Computed values

| compound | case | functional | remark | result |
|---|---|---|---|---|
| amorphous Ga-Zn oxide (Ga:Zn = 1:1) | O atom (neighbours Ga at 1.88 Å (which has 4 O), Ga at 1.91 Å (4 O), Zn at 1.91 Å (3 O); 2.35 Å from the defect) at an O vacancy (charge +2; the missing O was bonded to 1 Ga and 3 Zn; nearest metals Ga at 2.1 Å, Zn at 2.2 Å, Zn at 2.3 Å, Zn at 2.4 Å and Zn at 3.7 Å) | HSE06 on r2SCAN geometries | such values missed their lab check; a learned potential made the glass | oxygen-17 quadrupolar coupling C_Q 6.48 MHz; electric field gradient asymmetry parameter 0.69 |
| amorphous InGaZnO_x (In/Ga/Zn molar ratio 3/1/1) | O atom (bonded to 2 In and 1 Ga; 3.54 Å from the defect) at interstitial H (charge -1; as H on metal; nearest metals In at 1.9 Å, In at 1.9 Å, Ga at 3.2 Å, Ga at 3.3 Å and Ga at 3.3 Å) | DFT (r2SCAN) | such values missed their lab check; a learned potential made the glass; usually not the lowest form at this charge | oxygen-17 quadrupolar coupling C_Q 5.19 MHz; electric field gradient asymmetry parameter 0.14 |
| amorphous InGaO_x (In/Ga = 2/1) | O atom (bonded to 3 In; 2.07 Å from the defect) at an O vacancy holding two H (charge +2; as one H on metal and a hydroxyl; the missing O was bonded to 4 In; nearest metals In at 2.1 Å, In at 2.2 Å, In at 2.5 Å, In at 2.6 Å and Ga at 3.6 Å) | LAK on r2SCAN geometries | such values missed their lab check; a learned potential made the glass | oxygen-17 quadrupolar coupling C_Q 5.51 MHz |
| amorphous GaZnO_x (Ga/Zn = 1/5) | O atom (bonded to 4 Zn; to 5 Zn without the defect; 3.28 Å from the defect) at interstitial H (charge -1; as a hydroxyl; nearest metals Zn at 2.4 Å, Zn at 2.5 Å, Zn at 2.6 Å, Zn at 2.6 Å and Zn at 2.8 Å) | LAK on r2SCAN geometries | such values missed their lab check; a learned potential made the glass; it may ionize in a larger cell; metals trap two of the electrons, and in HSE06 such forms are almost never as stable as charge +1; includes a lasting rearrangement of the glass | oxygen-17 quadrupolar coupling C_Q -2.23 MHz |
| amorphous In-Ga-Zn oxide (In:Ga:Zn = 1:1:2) | O atom (bonded to 1 In and 3 Zn; 3.79 Å from the defect) at interstitial H (charge -1; as a hydroxyl; nearest metals Ga at 2.3 Å, Zn at 2.4 Å, In at 3.0 Å, Ga at 3.1 Å and In at 3.1 Å) | HSE06 on r2SCAN geometries | such values missed their lab check; a learned potential made the glass; it may ionize in a larger cell; metals trap two of the electrons, and in HSE06 such forms are almost never as stable as charge +1 | oxygen-17 quadrupolar coupling C_Q 2.67 MHz |
| amorphous InGaZnO_x (In/Ga/Zn molar ratio 3/2/1) | O atom (bonded to 1 In and 2 Ga; 2.62 Å from the defect) at an O vacancy holding two H (charge 0; as two H on metals; the missing O was bonded to 1 In, 1 Ga and 1 Zn; nearest metals Ga at 1.8 Å, Zn at 1.9 Å, In at 2.2 Å, Ga at 3.2 Å and Ga at 3.5 Å) | DFT (r2SCAN) | such values missed their lab check; a learned potential made the glass | oxygen-17 quadrupolar coupling C_Q 5.87 MHz; electric field gradient asymmetry parameter 0.37 |
| amorphous InGaZnO_x (In/Ga/Zn molar ratio 2/1/3) | O atom (bonded to 4 Zn; 3.48 Å from the defect) at interstitial H (charge +1; as a hydroxyl; nearest metals Zn at 2.4 Å, Zn at 2.5 Å, Zn at 2.6 Å, Ga at 2.9 Å and Zn at 3.2 Å) | LAK on r2SCAN geometries | such values missed their lab check; a learned potential made the glass; includes a lasting rearrangement of the glass | oxygen-17 quadrupolar coupling C_Q 2.46 MHz |
| amorphous GaZnO_x (Ga/Zn = 5/1) | O atom (bonded to 4 Ga; to 3 Ga without the defect; 2.56 Å from the defect) at interstitial H (charge -1; as H on metal; nearest metals Zn at 1.7 Å, Ga at 1.7 Å, Zn at 2.8 Å, Ga at 3.1 Å and Ga at 3.1 Å) | DFT (r2SCAN) | such values missed their lab check; a learned potential made the glass; usually not the lowest form at this charge; the sign means little, as η is near 1 | oxygen-17 quadrupolar coupling C_Q -1.68 MHz; electric field gradient asymmetry parameter 0.92 |
| amorphous InZnO_x (In/Zn = 1/5) | O atom (bonded to 2 In and 2 Zn; 3.33 Å from the defect) at interstitial H (charge +1; as a hydroxyl; nearest metals Zn at 2.4 Å, Zn at 2.6 Å, Zn at 2.6 Å, Zn at 2.8 Å and Zn at 2.9 Å) | DFT (r2SCAN) | such values missed their lab check; a learned potential made the glass; includes a lasting rearrangement of the glass | oxygen-17 quadrupolar coupling C_Q -1.90 MHz; electric field gradient asymmetry parameter 0.47 |
| amorphous InGaZnO_x (In/Ga/Zn molar ratio 1/3/2) | O atom (bonded to 2 In and 2 Ga; 2.14 Å from the defect) at an O vacancy (charge +2; the missing O was bonded to 1 In, 1 Ga and 2 Zn; nearest metals Ga at 1.9 Å, Zn at 2.3 Å, Zn at 2.3 Å, In at 2.8 Å and Zn at 3.4 Å) | LAK on r2SCAN geometries | such values missed their lab check; a learned potential made the glass | oxygen-17 quadrupolar coupling C_Q -2.38 MHz |
| amorphous InGaO_x (In/Ga = 3/1) | O atom (bonded to 3 In at 2.05 to 2.12 Å), quenched, defect-free, sample ID 8 | LAK on r2SCAN geometries | such values missed their lab check; a learned potential made the glass | oxygen-17 quadrupolar coupling C_Q 5.06 MHz |
| amorphous InGaZnO_x (In/Ga/Zn molar ratio 2/1/1) | O atom (bonded to 2 In and 1 Ga; 3.47 Å from the defect) at an O vacancy with one H 2.1 Å away (charge -1; as H on metal; the missing O was bonded to 2 In and 1 Ga; the metals nearest to the vacant site are Ga at 1.5 Å, In at 1.7 Å, In at 2.3 Å, Ga at 3.8 Å and In at 3.9 Å) | LAK on r2SCAN geometries | such values missed their lab check; a learned potential made the glass; metals trap two of the electrons, and in HSE06 such forms are almost never as stable as charge +1 | oxygen-17 quadrupolar coupling C_Q 4.96 MHz |
| amorphous InGaZnO_x (In/Ga/Zn molar ratio 1/3/6) | O atom (bonded to 2 In and 2 Zn; 2.44 Å from the defect) at interstitial H (charge -1; as a hydroxyl; nearest metals Zn at 2.6 Å, Zn at 2.6 Å, Zn at 2.6 Å, Ga at 2.7 Å and Zn at 2.7 Å) | LAK on r2SCAN geometries | such values missed their lab check; a learned potential made the glass; metals trap two of the electrons, and in HSE06 such forms are almost never as stable as charge +1; includes a lasting rearrangement of the glass | oxygen-17 quadrupolar coupling C_Q 3.60 MHz |
| amorphous InGaZnO_x (In/Ga/Zn molar ratio 3/1/2) | O atom (bonded to 3 In; 3.86 Å from the defect) at interstitial H (charge +1; as a hydroxyl; nearest metals In at 2.4 Å, In at 2.4 Å, Ga at 2.4 Å, Zn at 2.6 Å and Zn at 3.2 Å) | LAK on r2SCAN geometries | such values missed their lab check; a learned potential made the glass | oxygen-17 quadrupolar coupling C_Q 3.81 MHz |
| amorphous InZnO_x (In/Zn = 1/1) | O atom (bonded to 2 In and 2 Zn; 2.68 Å from the defect) at interstitial H (charge -1; as a hydroxyl; nearest metals Zn at 2.3 Å, In at 2.5 Å, Zn at 2.5 Å, Zn at 2.7 Å and In at 3.0 Å) | LAK on r2SCAN geometries | such values missed their lab check; a learned potential made the glass; it may ionize in a larger cell; metals trap two of the electrons, and in HSE06 such forms are almost never as stable as charge +1; includes a lasting rearrangement of the glass | oxygen-17 quadrupolar coupling C_Q 2.29 MHz |
| amorphous InGaZnO_x (In/Ga/Zn molar ratio 1/2/1) | O atom (bonded to 1 In and 2 Ga; to 1 In, 2 Ga and 1 Zn without the defect; 3.48 Å from the defect) at interstitial H (charge -1; as a hydroxyl; nearest metals Zn at 2.2 Å, Ga at 2.2 Å, In at 2.7 Å, Zn at 2.8 Å and Ga at 3.1 Å) | HSE06 on r2SCAN geometries | such values missed their lab check; a learned potential made the glass; metals trap two of the electrons, and in HSE06 such forms are almost never as stable as charge +1 | oxygen-17 quadrupolar coupling C_Q 5.73 MHz |
| amorphous InZnO_x (In/Zn = 1/3) | O atom (bonded to 4 Zn at 1.94 to 2.05 Å), quenched, defect-free, sample ID 7 | LAK on r2SCAN geometries | such values missed their lab check; a learned potential made the glass | oxygen-17 quadrupolar coupling C_Q 2.11 MHz |
| amorphous GaZnO_x (Ga/Zn = 1/2) | O atom (bonded to 1 Ga and 3 Zn; 3.29 Å from the defect) at an O vacancy (charge +2; the missing O was bonded to 2 Ga and 2 Zn; nearest metals Zn at 2.1 Å, Ga at 2.2 Å, Ga at 2.5 Å, Zn at 2.6 Å and Zn at 3.1 Å) | LAK on r2SCAN geometries | such values missed their lab check; a learned potential made the glass; includes a lasting rearrangement of the glass | oxygen-17 quadrupolar coupling C_Q 2.98 MHz |
| amorphous InGaO_x (In/Ga = 1/5) | O atom (bonded to 2 In and 2 Ga; 3.31 Å from the defect) at an O vacancy holding one H (charge -1; as H on metal; the missing O was bonded to 1 In and 2 Ga; nearest metals Ga at 1.6 Å, In at 1.7 Å, Ga at 2.2 Å, Ga at 3.3 Å and In at 3.4 Å) | HSE06 on r2SCAN geometries | such values missed their lab check; a learned potential made the glass; metals trap two of the electrons, and in HSE06 such forms are almost never as stable as charge +1; includes a lasting rearrangement of the glass | oxygen-17 quadrupolar coupling C_Q 1.67 MHz |
| amorphous GaZnO_x (Ga/Zn = 2/1) | O atom (bonded to 2 Ga and 1 Zn; 3.87 Å from the defect) at interstitial H (charge +1; as a hydroxyl; nearest metals Zn at 2.4 Å, Ga at 2.4 Å, Ga at 2.5 Å, Zn at 2.6 Å and Ga at 2.7 Å) | LAK on r2SCAN geometries | such values missed their lab check; a learned potential made the glass | oxygen-17 quadrupolar coupling C_Q 4.36 MHz |
| amorphous InGaZnO_x (In/Ga/Zn molar ratio 4/1/1) | O atom (bonded to 1 In, 1 Ga and 1 Zn at 1.88 to 2.12 Å), quenched, defect-free, sample ID 7 | r2SCAN with semicore states | such values missed their lab check; a learned potential made the glass | oxygen-17 quadrupolar coupling C_Q 3.35 MHz |
| amorphous InGaZnO_x (In/Ga/Zn molar ratio 1/4/1) | O atom (bonded to 1 In and 2 Ga at 1.86 to 2.11 Å), quenched, defect-free, sample ID 7 | r2SCAN with semicore states | such values missed their lab check; a learned potential made the glass | oxygen-17 quadrupolar coupling C_Q 5.61 MHz |
| amorphous In2O3 | O atom (bonded to 4 In at 2.08 to 2.38 Å), defect-free, quenched sample 5 | r2SCAN with semicore states | such values missed their lab check; a learned potential made the glass | oxygen-17 quadrupolar coupling C_Q 1.87 MHz |
| amorphous InZnO_x (In/Zn = 2/1) | O atom (bonded to 3 In and 2 Zn at 2.18 to 2.35 Å), quenched, defect-free, sample ID 5 | r2SCAN with semicore states | such values missed their lab check; a learned potential made the glass | oxygen-17 quadrupolar coupling C_Q 2.24 MHz |